## lithium dichromate (Li2Cr2O7) (P-1)
r2SCAN+rVV10 results
mass density: 2.70 g/cc
formation energy with respect to competing phases: 17 meV/atom
cohesion energy: 4.78 eV/atom

## K5Th4Ir12Si12 (Cmmm)
r2SCAN+rVV10 results
mass density: 7.98 g/cc
formation energy with respect to competing phases: 23 meV/atom
cohesion energy: 6.28 eV/atom
Fermi-level density of states: 0.42 per eV per atom

## LiMg2Al2NbSi2O12 (P2_1)
r2SCAN results
mass density: 3.38 g/cc
formation energy with respect to competing phases: 50 meV/atom
cohesion energy: 6.13 eV/atom

## WRe (C2/m)
r2SCAN results
mass density: 19.98 g/cc
cohesion energy: 7.67 eV/atom
Fermi-level density of states: 0.537 per eV per atom

## LaHfTaO6 (P312)
r2SCAN results
mass density: 7.66 g/cc
formation energy with respect to competing phases: 49 meV/atom
cohesion energy: 7.48 eV/atom

## TiMo2 (Cmmm)
r2SCAN results
mass density: 8.49 g/cc
formation energy with respect to competing phases: 76 meV/atom
cohesion energy: 5.39 eV/atom
Fermi-level density of states: 1.07 per eV per atom

## CuSiP2 (I-42d)
r2SCAN results
mass density: 3.60 g/cc
formation energy with respect to competing phases: 68 meV/atom
cohesion energy: 4.01 eV/atom
Fermi-level density of states: 0.59 per eV per atom

## HfNiSb (F-43m)
r2SCAN results
mass density: 10.67 g/cc
formation energy with respect to competing phases: 75 meV/atom
cohesion energy: 5.11 eV/atom
Fermi-level density of states: 0.49 per eV per atom

## beta-TaON (P21/c)
r2SCAN results
mass density: 10.95 g/cc
formation energy with respect to competing phases: -53 meV/atom
cohesion energy: 7.37 eV/atom

## In2GaO4F (Pnma)
r2SCAN results
mass density: 6.72 g/cc
formation energy with respect to competing phases: 60 meV/atom
cohesion energy: 4.52 eV/atom

## π-SmBO3 (C2/c)
r2SCAN results
mass density: 6.01 g/cc
formation energy with respect to competing phases: -80 meV/atom

## La7Ni17 (I-42m)
r2SCAN results
mass density: 8.70 g/cc
cohesion energy: 4.67 eV/atom
Fermi-level density of states: 0.703 per eV per atom